* MgHfAs2 (space group R-3m, no. 166): DFT (PBEsol) density of states within about 0.2 eV of the Fermi level 0.196 states/eV per atom, mean Fermi velocity 6.277 10⁵ m/s, shear modulus (Hill average) 45.42 GPa, Young's modulus (Hill average) 115.6 GPa, elastic constant C11 152.4 GPa, elastic constant C12 44.29 GPa
* Ir2HgO6 (space group P-31m, no. 162), neutral mercury antisite on the iridium site, 27-atom supercell: PBEsol+SOC density of states within about 0.4 eV of the Fermi level 0.644 states/eV per atom, net spin moment of the cell 0.006 μB, largest spin moment on one atom 0.004 μB
* Sn2Pt2SSe7 (space group Cm, no. 8), 2D form, 2-layer-thick film: r2SCAN+rVV10 (remark: doubtful) electron affinity 4.81 eV
* ReGaSi (110) (space group P4/nmm, no. 129), 9.0 Å thin film: hybrid DFT (HSE06) calculated band gap 0.00 eV
* AcOH (space group R-3m, no. 166), nitrogen at the oxygen position, substituted fraction x = 1/8: r2SCAN+rVV10 net spin moment of the cell 1 μB
* CsKCd2Sb2 (space group P-3m1), (11-20) surface, 7.2 Å film: DFT (r2SCAN) electron affinity 3.06 eV
* Ti3MoNi2 (space group P4/mmm), (110) surface, 4.4 Å film: DFT (PBEsol) (remark: doubtful) density of states within about 0.2 eV of the Fermi level 1.145 states/eV per atom
* BaPdS2 (space group Cmcm), (110) surface, 11.3 Å film: mTASK ionization energy 3.00 eV